Simulation summary

MACE-MPA-0 (machine-learned potential) gives hexagonal Mg₂Ni (-1% biaxial strain in the (11-20) plane) a total energy per atom referenced to zero strain of 1.315 meV per atom and an average in-plane stress (tensile positive) of -1.229 GPa.

rev-vdW-DF2 gives the titanium molybdenum rhenium sulfide TiMo₂ReS₈ (P-6m2) (+1.5% shear strain between [11-20] and [1-100]) a total energy per atom referenced to zero strain of 0.545 meV per atom and a τ_shear of 0.669 GPa.

EAM (force field) gives intermetallic Ta₂W₃ (Fmmm) (+2.4% biaxial strain in the (010) plane, other dimensions held) a total energy per atom referenced to zero strain of 32.65 meV per atom and an average in-plane stress (tensile positive) of 12.35 GPa.

PBE predicts that hexagonal La2O3 (P-3m1) (+1% uniaxial strain along [1-100]) has a total energy per atom referenced to zero strain of 0.346 meV per atom and an applied uniaxial stress (σ > 0 for tension) of 0.674 GPa.